1. Si0.5Ge0.5(100), with OH on each dimer's Si and H on its Ge, on alternate sides of the row, C atom (in C5H13AlO; bonded to 3 H and Al; one of 2 alike) of reacted AlMe2(OiPr) (turned into C5H14AlO2 (with OH from the slab, on Si)), coverage 0.82 per nm²: r²SCAN ΔSCF on r²SCAN+rVV10 geometries (remark: not checked against measurements; one random arrangement of the alloy; other products may be lower) ΔE_B(C 1s) relative to gaseous Me2AlOiPr (reference C bound to 3 H and Al) -1.76 eV, initial-state part of the C 1s shift (relative to C bonded to 3 H and Al in gaseous AlMe2(OiPr)) -0.64 eV, final-state (screening) part of the C 1s shift relative to C bonded to 3 H and Al in gaseous AlMe2(OiPr) -1.12 eV
2. a-InGaZnO (In:Ga:Zn = 1:1:2), O atom (bonded to 2 Ga and 1 Zn at 1.84 to 1.95 Å), sample 7, generated by quenching, no defect introduced: HSE06 on r²SCAN geometries (remark: such values missed their lab check; a learned potential made the glass) NQCC C_Q for ¹⁷O 4.87 MHz
3. hydroxylated monoclinic HfO2(001), with 7.6 bridging OH per nm², then modified (added HF: 0.9 per nm²), recoil ejection of F from the surface, 8.409 eV primary knock-on atom F, 0.08 Å deeper than the outermost atom, 1 F–Hf bond to the slab, directed along the normal toward vacuum, 1.06 nm² cell, 0 K, one simulation: r²SCAN molecular dynamics (remark: the fragment may still share charge with the slab where its flight was stopped) out-of-plane kinetic energy of the fluorine atom at 50.67 fs 3.04 eV
4. amorphous In-Ga-Zn oxide (In:Ga:Zn = 2:3:1), O atom (neighbours Ga at 1.92 Å (which has 4 O), Ga at 1.97 Å (5 O), Ga at 1.98 Å (4 O), In at 2.43 Å (6 O)), defect-free, quenched sample 6: r2SCAN (remark: not checked against measurements; a learned potential made the glass) ΔE_B(O 1s, initial state) with respect to the pristine-film O average 0.55 eV
5. pristine Ir(111), band of the C-C stretch of CH3 bonded to C (mixed with the bend of CH bonded to two C and Ru; one mode per cell) at the reacting site after the step Ru(EtCp)2 → C14H17Ru* + H* (Ru(EtCp)2 dissociates at a C-H bond of an ethyl's CH3), simulation cell of 1.0 nm²: rev-vdW-DF2 (remark: not checked against measurements; the product may have lower forms) out-of-plane IR intensity per cell 0.0 km/mol
6. 4H-SiC, silicon-site aluminum paired with carbon-site chlorine (AlSi–ClC), 4H polytype, charge -2, on the C site with 4 Si at 1.88 to 1.90 Å and the Si site with 4 C at 1.88 to 1.89 Å, atom: Al with 3 C at 1.92 to 1.93 Å and 1 Cl at 2.23 Å, part of the defect: r2SCAN Al Bader charge q (ground state) 2.29 e
7. amorphous In-Zn oxide (In:Zn = 5:1), In atom (bonded to 5 O; 3.94 Å from the defect) at an O vacancy holding two H (charge +2; as one H on metal and a hydroxyl; the missing O was bonded to 3 In; nearest metals In at 1.9 Å, In at 2.2 Å, In at 2.7 Å, In at 3.1 Å and In at 3.3 Å): HSE06 on r²SCAN geometries (remark: such values missed their lab check, which had only other elements; a learned potential made the glass) ¹¹⁵In NMR quadrupolar coupling parameter C_Q -200 MHz
8. AlNi3 [Pm-3m, cubic], bromine at an interstitial site (Br_i), ground-state configuration, Br in 6-fold Ni coordination, matrix Ni forced out of lattice positions: r2SCAN (remark: run without spin, though r2SCAN would give the crystal moments) lowest of the three local vibrational mode energies of Br (host atoms fixed) 33 meV, second-lowest of the three local vibrational mode energies of Br (host atoms fixed) 33 meV, highest of the three localised-mode energies of bromine (frozen host) 37 meV
9. amorphous GaF3, ligand transfer F* + SiCl4 → Cl* + SiFCl3, which hands Cl to a top Ga atom (originally bonded to 5 F), cell area 1.39 nm²: rev-vdW-DF2//r²SCAN+rVV10 (remark: r2SCAN+rVV10 missed its lab check on barriers; one site of one small amorphous model) activation barrier relative to the adsorbed state 0.42 eV, apparent activation barrier relative to the separated reactants -0.01 eV, backward barrier from the adsorbed product state 1.19 eV, overall barrier including desorption (largest rise from any state to a later one) 0.42 eV
10. S-adsorbed Rh(111) (θ = 1.3 S/nm², initially adsorbate-free surface), removal of one surface atom as Rh(g), cell area 0.75 nm²: rev-vdW-DF2//r²SCAN+rVV10 (remark: not checked against measurements; an upper bound; its electronic state is in doubt; r2SCAN+rVV10's magnetism here may be an artefact) removal energy at the easiest site found, with any ligands taken from the surface 7.76 eV
11. reaction N2H4* → 2 NH2* on Ru(0001) precovered with 1.3 dmpd per nm², 1.59 nm² cell, dmpd: 2,4-dimethylpentadienyl: harmonic transition-state theory on rev-vdW-DF2 (remark: this method missed its lab check on clean surfaces' barriers; any barrier to entering the layer is left out) log10 of the reactive sticking probability at 300 °C, assuming no blocking by the layer 0.0
12. amorphous La2Si2O7, reaction Si-O + CH3OH → Si-OCH3 + H-O of one molecule with one Si-O bond, at one 1.62 Å bond picked for a low transition state, with the attacked Si bonded to 4 O, and the leaving O to 1 Si and 2 La at angles of 85° and 125° to the bond: PBE0-D3(BJ) on r²SCAN+rVV10 geometries (remark: the same calculation in r2SCAN+rVV10 missed its lab check on reaction energies; a learned potential made the glass; other bonds change too; the search is unsure in glasses with a metal) ΔE_rxn (vs. free molecule + empty glass, negative = favourable) -0.53 eV
13. α-Al2O3, oxygen-site carbon paired with aluminum-site silicon (CO–SiAl), charge 0, C1 symmetry, local vibrational mode: the only one, mainly a stretch of Si-C: r2SCAN KE(defect C)/KE(mode) 0.78, KE(defect Si)/KE(mode) 0.13, fraction of the mode's kinetic energy on one Al atom 1.92 Å from the defect C atom 0.02, angle of the mode eigenvector to the crystallographic c axis at the defect's carbon atom 54 °
14. o-phase Hf0.5Zr0.5O2(100) on an amorphous SiO2 layer, O atom (bonded to 1 H at 1.01 Å, 1 Si at 1.71 Å and 1 Zr at 2.25 Å; bonded to the added H; 0.4 Å into the amorphous SiO2 from the interface) at an O vacancy with added 2 H (charge +4; 0.4 Å into the amorphous SiO2 from the interface) in a stack: PBEsol ΔSCF on HSE06 geometries (remark: atoms' shifts narrowly missed their lab check; one small model of the interface; the alloy is an ordered stand-in; the passivant doesn't stay bonded at the defect) O 1s core-level shift relative to the same atom in the defect-free structure 2.97 eV, initial-state part of the defect-induced O 1s BE shift (same atom, with vs. without the defect) 2.40 eV, final-state component of the O 1s CLS vs. the same atom in the defect-free cell 0.57 eV
15. an O vacancy in amorphous Ga-Zn oxide (Ga:Zn = 1:5), 150-atom sample no. 6: HSE06 (relaxed in HSE06) + transition-state theory with r²SCAN prefactors (remark: a learned potential made the glass; not checked against measurements; corrected for the glass's own relaxation) E_a from an Arrhenius fit of the defect diffusivity over 100–400 °C, charge state +2 1.68 eV, log10 of the frequency factor D_0 for diffusion in cm²/s, charge +2, 100–400 °C 0.9
16. cristobalite-like GeSe2 [I-42d, tetragonal], germanium-site barium (BaGe): HSE06 (remark: this charge state isn't settled) r_min(Ba–Se), charge state q = +2 3.19 angstrom, off-center displacement of Ba (charge state +2) 2.19 angstrom, r_min(Ba–Se), charge state q = +1 3.09 angstrom, off-center displacement of Ba (charge state +1) 2.68 angstrom, r_min(Ba–Se), charge state q = 0 3.00 angstrom, off-center displacement of Ba (charge state 0) 3.03 angstrom